First-principles data

compound & space group & functional & result \\
\hline
Au2Ba3Ga2 & Immm, No. 71 & r2SCAN & ωp 2.94 eV; rms band velocity at the Fermi level 4.40 ×10⁵ m/s; resistivity–mean free path product (ρλ) 27.0 ×10⁻¹⁶ Ω m²; minimum plasma frequency 2.52 eV; maximum Drude plasma frequency 3.61 eV; resistivity scaling figure of merit ρλ for the best axis 19.4 ×10⁻¹⁶ Ω m² \\
AcBa2NaTe4 & P2/m, No. 10 & r2SCAN with spin–orbit coupling & Eg (r2SCAN+SOC) 1.23 eV \\